DFT results

Formula	Symmetry	Method	Remark	Volume [Å³/atom]
In2ICl	C2/m	r2SCAN	doubtful: it relaxed to a cell whose proportions differ from the given one's by over 8%	39.7